Computed values

Formula	Space group	System	Theory	Remark	Result
Si vacancy defect near the (111) Si/SiO2 interface	-	8.0 Å deep on the Si side of interface 1, 4 Si bonds at the site	HSE06	one site in one model; one charge is only metastable; this method missed its lab check	vertical transition level relative to the Si valence band maximum, q = +2 → +1 0.03 eV; Franck-Condon relaxation energy in charge state +1 after the vertical transition from +2 0.20 eV; ΔQ between the relaxed geometries of charge states +2 and +1 6.0 amu^½ Å
m-HfO2	-	Sr–Li defect pair (Sr_Hf–Li_i), net magnetization 0 μB (q = +1), 1 μB (q = 0)	DD-r2SCAN	one charge is never the lowest (negative U)	mass-weighted atomic displacement between the relaxed +1 and 0 charge states 7.90 amu^½ Å; largest atom displacement on changing charge state, +1/0 1.51 Å
bare Al(111) slab	-	C atom (bonded to 3 H and N; C-N 1.47 Å; one of 4 alike) of intact adsorbed Sn(NMe2)4, adsorbate coverage of 0.91 per nm²	RPBE ΔSCF on r2SCAN+rVV10 geometries	not checked against measurements; partly dissociated, with a bond stretched by over 18%; at best metastable, as a reacted form is lower	work-function-corrected C 1s binding energy shift (adsorbate-free surface Φ added) from C bonded to 3 H and N in tetrakis(dimethylamido)tin(IV) vapour -1.56 eV
reaction H2* → 2 H* on Al-terminated γ-TiAl(110) precovered with 8.8 H per nm²	-	cell cross-section 1.37 nm^2	RPBE//rev-vdW-DF2	not checked against measurements	reaction energy with each species adsorbed separately -0.21 eV
Ir(111), with a quarter layer of O in fcc hollows (2×2), after adsorbing 23.6 F per nm²	-	1.02 nm² cell	r2SCAN+rVV10	a rebuilt layer, which a real surface needn't reach	number of broken back bonds per cell 40
w-AlN	-	Be–Zn defect pair (Be_Al–Zn_Al), charge -1, spin 1/2, about Cs symmetry, nucleus: N with 1 Be at 1.81 Å, 2 Al at 1.90 Å and 1 Zn at 2.24 Å, with the most spin	PBEsol on HSE06 geometries	-	isotropic hyperfine parameter A_iso of ¹⁴N 12.4 MHz; ¹⁴N dipolar HFCC A_dip (A∥ = A_iso + 2A_dip) 22.7 MHz; ¹⁴N NQCC 4.52 MHz; local spin population from Voronoi analysis 0.484 electrons
fluorinated anatase TiO2(101) slab with F densities of 5.2 nm⁻² (terminal) and 5.2 nm⁻² (bridging)	-	O atom (bonded to C, and to Ti of the surface) of intact adsorbed HCOOH, adsorbate coverage of 0.86 per nm²	PBEsol ΔSCF on r2SCAN+rVV10 geometries	its lab check passed, but had no case like this	O 1s BE (vs. E_vac of the adsorbate-free surface, one-point calibration to experiment) 539.33 eV; oxygen 1s core-electron binding energy shift (ΔCEBE) from the same level in the substrate 2.07 eV
a-In–Ga–Zn–O with cation ratio In:Ga:Zn = 4:1:1	-	defects: none	r2SCAN ΔSCF	such values missed their lab check; a learned potential made the glass	maximum over 7 quenched samples of the change in the average O 1s minus In 3d binding-energy separation relative to crystalline In2O3 0.13 eV; 1σ variation of the shift in mean ΔBE(O 1s − In 3d) across 7 quenched models 0.07 eV; shift of the mean BE(O 1s) − BE(Zn 2p) versus crystalline ZnO, averaged over 7 quenched samples -0.53 eV; lowest shift among 7 quenched samples in the mean O 1s minus Zn 2p binding-energy difference, referenced to crystalline ZnO -0.69 eV; maximum over 7 quenched samples of the change in the average O 1s minus Zn 2p binding-energy separation relative to crystalline ZnO -0.47 eV; 1σ variation of the shift in mean ΔBE(O 1s − Zn 2p) across 7 quenched models 0.08 eV
tetragonal BaTiO3	P4mm	Be on Ti's site, with the pure elements as reservoirs	HSE06	the perfect host is probably unstable at 0 K; a hybrid suits this metal reservoir poorly; not checked against measurements	defect formation energy E^f for a mid-gap Fermi level 5.18 eV; defect charge state q (EF at midgap) -2 e; energy of formation for net charge -2 with the electron chemical potential at the VBM 8.52 eV
aqueous cleavage of the Si-Si bond of SiF-Si at a corner of a ten-atom cage cut from silicon and capped with H, as on a (111) face (a cluster model of silicon) by acid hydrolysis with H3O⁺	-	3 added explicit waters, c(etchant) = 1 mol/L, along the associative path	r2SCAN-D4/SMD//B3LYP-D4	this method missed its lab check; probably too high, as the hydronium must stay beside the bond	ΔG‡(TS1) vs. separated reactants (Si–O formation + H transfer, 25 °C) 114.9 kJ/mol; Gibbs free energy of the first intermediate (adduct) relative to the separated reactants at 25 °C 112.6 kJ/mol; ΔG(IM2) relative to isolated reactants (bond cleaved, new group on central atom, T = 25 °C) 156.5 kJ/mol; Gibbs free energy change from the separated reactants to the product complex at 25 °C -25.3 kJ/mol
Al(CH3)2Cl adsorbed on Al-terminated RuAl(100) precovered with 2.5 ethylcyclopentadienyl (EtCp) per nm²	-	cell cross-section 1.61 nm^2	r2SCAN+rVV10//rev-vdW-DF2	the same calculation in rev-vdW-DF2 missed its lab check on clean surfaces; the search may have missed a lower arrangement of the layer; the clean surface's cell may differ in width	change in adsorbate binding energy from the clean surface (positive = weakened, negative = strengthened) 0.80 eV
near-interface Ga dangling bond with three N back-bonds at SiO2 on both polar faces of GaN	-	0.7 Å into the GaN from interface 1, the Ga face, (0001), of GaN against SiO2, total charge 0, reaction: among the atoms of Ga-H + NH3, a step that breaks Ga-H and N-H and forms Ga-N and H-H	r2SCAN + harmonic transition-state theory	one path at one site in one model; a more direct path may be much lower; only H's modes are counted; no tunnelling; not checked against measurements	forward kinetic isotope effect, kH/kD, at 125 °C 2.9; forward kinetic isotope effect, kH/kD, at 400 °C 2.0; kH/kD for the reverse reaction at 125 °C 1.5; kH/kD for the reverse reaction at 400 °C 1.6
diffusion of the Cu vacancy along the Σ5 (310)[001] symmetric tilt grain boundary in θ-CuAl2	-	-	r2SCAN	not checked against measurements	energy change on moving the defect from bulk CuAl2 to the boundary (negative if energetically favourable) -0.25 eV
aqueous hydrolysis of the Si-N bond of Si(OSiH3)(NH2)2-NHSiH3 (SiON cluster model) assisted by NH3	-	3 added explicit waters, c(etchant) = 1 mol/L, along the associative path	PBE0-D3(BJ)/SMD//B3LYP-D4	this method missed its lab check; probably overstates the barrier, as another protonated group would leave first; ωB97M-V's Si-N barriers are far below those from measured etch rates	ΔG‡ at 25 °C (maximum rise in G from the reactants or any prior minimum) 48.4 kJ/mol; base-10 logarithm of the per-bond Eyring rate in s⁻¹ at 25 °C and an etchant concentration of 1 mol L⁻¹ 4.3
bare ruthenium (0001) substrate	-	band of the O-C stretch of CH2 bonded to O and Ru (mixed with the wag of CH2 bonded to O and Ru; one mode per cell) at the reacting site after the step OMe* → H2C=O* + H* (earlier: OMe is adsorbed alone), supercell cross-section 1.0 nm²	PBEsol	such values missed their lab check in r2SCAN+rVV10; the product may have lower forms	harmonic wavenumber 924 cm-1
the gas-phase abstraction AlH(CH3)2 + CF3 → Al(CH3)2 + CHF3	-	-	transition-state theory with Eckart tunneling on PBE0-D3(BJ)//ωB97X-D3(BJ)	-	log10 of the high-pressure-limit rate constant (cm³ molecule⁻¹ s⁻¹) at 100 °C -14.4; log10 of the high-pressure-limit rate constant (cm³ molecule⁻¹ s⁻¹) at 200 °C -14.3; log10 of the high-pressure-limit rate constant (cm³ molecule⁻¹ s⁻¹) at 300 °C -14.2; log10 of the high-pressure-limit rate constant (cm³ molecule⁻¹ s⁻¹) at 400 °C -14.1